Computed values

1. Co(CH₂CHCH₂)(CO)₃ + H₂O reaction Co(CH₂CHCH₂)(CO)₃(g) + 6 H₂O(g) → Co(s) + 3 CO₂(g) + 3 CO(g) + 17/2 H₂(g): rev-vdW-DF2 (remark: this method missed its lab check, putting depositions too far uphill) electronic energy change of the reaction, ΔE 5.16 eV, reaction Gibbs energy at 200 °C with all gaseous species at partial pressures of 1 bar -0.65 eV, reaction Gibbs energy at 300 °C with all gaseous species at partial pressures of 1 bar -1.51 eV, reaction Gibbs energy at 400 °C with all gaseous species at partial pressures of 1 bar -2.40 eV
2. reaction Mo(C6H6)2(g) + 2/3 Si3H8(g) → MoSi2(s) + C6H6(g) + 3 C2H2(g) + 8/3 H2(g): r²SCAN+rVV10//rev-vdW-DF2 (remark: this method missed its lab check, putting depositions too far uphill) electronic energy change of the reaction, ΔE 4.04 eV, reaction Gibbs energy at 200 °C with all gaseous species at partial pressures of 1 bar 0.33 eV, reaction Gibbs energy at 300 °C with all gaseous species at partial pressures of 1 bar -0.36 eV, reaction Gibbs energy at 400 °C with all gaseous species at partial pressures of 1 bar -1.06 eV
3. reaction Ti(CH3)Cl3(g) + 2/3 Si3H8(g) → TiSi2(s) + 2/3 H2(g) + CH4(g) + 3 HCl(g): RPBE//rev-vdW-DF2 (remark: this method missed its lab check, putting depositions too far uphill) electronic energy change of the reaction, ΔE 1.12 eV, reaction Gibbs energy at 200 °C with all gaseous species at partial pressures of 1 bar -0.29 eV, reaction Gibbs energy at 300 °C with all gaseous species at partial pressures of 1 bar -0.58 eV, reaction Gibbs energy at 400 °C with all gaseous species at partial pressures of 1 bar -0.87 eV
4. reaction Ni(CH2CHCH2)Cp(g) + 44/5 O2(g) → Ni(s) + 8 CO2(g) + 17/5 H2(g) + 8/5 H2O(g): RPBE//rev-vdW-DF2 (remark: this method missed its lab check, putting depositions too far uphill) electronic energy change of the reaction, ΔE -36.03 eV, reaction Gibbs energy at 200 °C with all gaseous species at partial pressures of 1 bar -37.87 eV, reaction Gibbs energy at 300 °C with all gaseous species at partial pressures of 1 bar -38.19 eV, reaction Gibbs energy at 400 °C with all gaseous species at partial pressures of 1 bar -38.53 eV
5. deposition reaction Ir(CH₂CHCH₂)(CO)₃ + 9 H₂O → Ir + 6 CO₂ + 23/2 H₂ (solid Ir, all other species gaseous): rev-vdW-DF2 (remark: this method missed its lab check, putting depositions too far uphill) electronic energy change of the reaction, ΔE 2.20 eV, reaction Gibbs energy at 200 °C with all gaseous species at partial pressures of 1 bar -3.32 eV, reaction Gibbs energy at 300 °C with all gaseous species at partial pressures of 1 bar -4.05 eV, reaction Gibbs energy at 400 °C with all gaseous species at partial pressures of 1 bar -4.82 eV
6. reaction Cu(hfac)(vtms)(g) + 1/2 AlH3(N(CH3)3)(g) → Cu(s) + 1/2 AlH2(hfac)(g) + 1/2 Hhfac(g) + vtms(g) + 1/2 N(CH3)3(g), Hhfac: hexafluoroacetylacetone (enol), hfac: hexafluoroacetylacetonate, vtms: vinyltrimethylsilane, SiC5H12: RPBE//rev-vdW-DF2 (remark: this method missed its lab check, putting depositions too far uphill) electronic energy change of the reaction, ΔE -0.63 eV, reaction Gibbs energy at 200 °C with all gaseous species at partial pressures of 1 bar -1.49 eV, reaction Gibbs energy at 300 °C with all gaseous species at partial pressures of 1 bar -1.66 eV, reaction Gibbs energy at 400 °C with all gaseous species at partial pressures of 1 bar -1.83 eV
7. the reaction ScCp3(g) + SiHCl3(g) + 5/2 H2(g) → ScSi(s) + 3 CpH(g) + 3 HCl(g): optB88-vdW//rev-vdW-DF2 (remark: this method missed its lab check, putting depositions too far uphill) electronic energy change of the reaction, ΔE 4.09 eV, reaction Gibbs energy at 200 °C with all gaseous species at partial pressures of 1 bar 2.87 eV, reaction Gibbs energy at 300 °C with all gaseous species at partial pressures of 1 bar 2.59 eV, reaction Gibbs energy at 400 °C with all gaseous species at partial pressures of 1 bar 2.32 eV
8. reaction 3 MoO2Br2(g) + 4 N2H4(g) → Mo(s) + 2 MoOBr3(g) + 4 H2(g) + 4 N2(g) + 4 H2O(g): rev-vdW-DF2 (remark: this method missed its lab check, putting depositions too far uphill) electronic energy change of the reaction, ΔE -0.32 eV, reaction Gibbs energy at 200 °C with all gaseous species at partial pressures of 1 bar -6.16 eV, reaction Gibbs energy at 300 °C with all gaseous species at partial pressures of 1 bar -7.13 eV, reaction Gibbs energy at 400 °C with all gaseous species at partial pressures of 1 bar -8.11 eV